DFT results

When the recoil ejection of HBr from the surface of originally bare monoclinic HfO2(-111) to which HBr has been added at 6.9 per nm² (centre-of-mass kick of 0.3131 eV on HBr away from the surface along its normal, no covalent bonding to the surface, Br uppermost, 1.31 nm² cell, 0 K, single run) is calculated with r²SCAN molecular dynamics, the attractive force drawing HBr back to the surface after 61.3 fs is 0.18 eV/Å, the attractive force drawing HBr back to the surface after 131.8 fs is 0.15 eV/Å and the attractive force drawing HBr back to the surface after 220.3 fs is 0.08 eV/Å.